DFT results

| Crystal | Symmetry | Theory | Strong-absorption edge at α = 10 × 10⁴ cm⁻¹ [eV] | Reflectivity R(λ = 589 nm) [%] | Refractive index at 589 nm | Extinction coefficient κ (λ = 589 nm) | Refractive index at 193 nm | Extinction coefficient κ (λ = 193 nm) | measured |
|---|---|---|---|---|---|---|---|---|---|
| BeHgPb2S4 | P-42m | DFT-PBEsol | 1.521 | 31.45 | 3.213 | 0.998 | 1.482 | 1.721 | - |
| disilicon dinitride oxide | No. 36 | LAK | 7.538 | 7.686 | 1.767 | 0.000 | 2.051 | 0.007 | refractive index 1.74 (sinoite, at 589 nm, least principal value) |
| BaTeS3 | No. 62 | DFT-PBEsol | 2.175 | 37.55 | 4.152 | 0.228 | 1.825 | 1.992 | - |
| CsTl3Cd2Ti2O8 | No. 81 | mBJ | 3.748 | 12.44 | 2.090 | 0.000 | 2.054 | 1.136 | - |
| ordered Si0.75Ge0.25O2 | No. 81 | RS-DDH | 10.79 | 2.925 | 1.413 | 0.000 | 1.469 | 0.000 | - |
| ordered FeSi4As1.5P2.5 | No. 1 | PBEsol+U | 2.006 | 47.85 | 5.410 | 0.639 | 1.252 | 3.047 | - |
| HgPH3 | P21/m | TASK | 3.551 | 12.38 | 2.086 | 0.000 | 1.370 | 1.202 | - |
| SnSeTe | No. 5 | DFT-HSE06 | 1.348 | 57.26 | 4.281 | 3.490 | 1.321 | 2.150 | - |
| Sn4Hg2SeS2Te3 | Pm | PBE0-1/3 | 2.225 | 44.26 | 4.966 | 0.204 | 1.336 | 2.050 | - |
| ZnTe | C222 | DFT (LDA) | 2.134 | 44.00 | 4.901 | 0.428 | 1.047 | 2.290 | ZnTe (zincblende, F-43m): refractive index 2.7 (300 K) |
| ordered AgAl0.5Ga0.5S0.5Se1.5 | No. 1 | mBJ | 3.139 | 19.99 | 2.617 | 0.016 | 2.389 | 1.556 | - |
| Ga2B3P5 | No. 8 | DFT-PBEsol | 2.885 | 33.81 | 3.777 | 0.081 | 1.765 | 3.350 | - |